Calculated properties

According to DFT-HSE06, the Nb_Zr-H_i associate in baddeleyite (ZrO2) (charge +1, spin 1/2, about C1 symmetry, nucleus: Nb with 7 O at 2.05 to 2.21 Å and 1 H at 2.34 Å, part of the defect and with the most spin) (remark: transition-metal guests' couplings missed their lab check; much of the isotropic part may be the PAW potential's error; the PAW potential put a test molecule's isotropic part far off; the orbital term is left out, and may be large) has an isotropic ⁹³Nb hyperfine coupling a of -260 MHz.